Computed values

Calculations on Ba3CaPa2O9 (space group P-3m1) with r2SCAN shifted to the HSE06 gap + SOC yield a refractive index at long wavelengths of 1.92, an electronic permittivity of 3.69, a refractive index at 589 nm of 1.95, a birefringence at long wavelengths of 0.012, a birefringence at 589 nm of 0.014 and a Abbe number of 43.
Calculations on Ca2Au4Zn5 (space group Fmmm) with r²SCAN yield a calculated band gap of 0.00 eV.
With r²SCAN, we obtain for CuV4S8 (space group F-43m) a plasma frequency of 1.43 eV, a rms Fermi velocity of 1.31 ×10⁵ m/s, a resistivity times mean free path of 37.7 ×10⁻¹⁶ Ω m² and a spin polarisation of current of 25 %.
With r²SCAN, we obtain for U3Fe2Ge7 (space group Cmmm) a mean Bader charge (U) of 1.45 e, a mean Bader charge (Fe) of -0.23 e and a mean Bader charge (Ge) of -0.55 e.
With r2SCAN+U, we obtain for TlSr2FeO5 (space group Cmc21) an electron mass (along a) of 0.35 m_e, an electron mass (along c) of 0.42 m_e and an electron mass (along b) of 0.63 m_e.
Calculations on C10H6Cl6CuN2 (space group C2/c) with r2SCAN+rVV10 yield an electrons per atom (filled shells, Cu 3d) of 9.3, a band centre from the valence band top (filled shells, Cu 3d) of -2.13 eV, an electrons per atom (filled shells, C 2p) of 2.7, a band centre from the valence band top (filled shells, C 2p) of -5.55 eV, an electrons per atom (filled shells, N 2p) of 3.5 and a band centre from the valence band top (filled shells, N 2p) of -5.38 eV.
With r²SCAN, we obtain for ZrNbNi6 (space group P-6m2) a states at the Fermi level of 0.54 per eV per atom.
Calculations on CsSnBO3 (space group P2_13) with r²SCAN yield a field gradient Vzz (B) of 2.59 ×10²¹ V/m², a field gradient's asymmetry (B) of 0.00, a quadrupole coupling size (B) of 2.54 MHz, a highest NQR line (B) of 1.27 MHz, a field gradient Vzz (O) of 5.82 ×10²¹ V/m² and a field gradient's asymmetry (O) of 0.38.